Computed values

## MnPb2 [I4/mcm]
r2SCAN results
remark: not the ground state; doubtful
heat of formation: 0.06 eV per atom

## 1T-NbSe2, +4.5% [0001]/[11-20] shear strain
rev-vdW-DF2 results
density of states N(E) averaged over approximately EF ± 0.2 eV: 0.581 states/eV per atom
avg. Fermi velocity vF: 4.799 10⁵ m/s
strain-induced change in total energy: 2.709 meV atom⁻¹
shear stress: 0.882 GPa

## Ge-III, (001) plane strained biaxially by +0.5%
HSE06 results
length of lattice vector a: 5.966 Å
cell parameter along the c axis: 7.019 Å
theoretical density: 5.794 g cm⁻³
mean nearest-neighbour distance: 2.490 Å
shortest Ge–X distance (X in the first shell): 2.490 Å
distance from Ge to its farthest first-shell neighbor: 2.513 Å
experimental value: Ge (γ, tP12, P43212): density = 5880 kg/m³ (metastable, decompressed from high pressure); unstrained Ge (γ-Ge, tetragonal, P43212): a = 5.93, c = 6.98 Å (decompressed from β-Ge)

## monoclinic LaY5Bi6 [#12], -2.4% [100] uniaxial strain
r2SCAN results
distance from Y to its farthest first-shell neighbor: 3.189 Å
average lateral strain: 0.706 %